| Crystal | Space group | Method | Calculated band gap [eV] |
|---|---|---|---|
| Sn2PtTe6 | P-3m1 | SOGGA | 0.0 |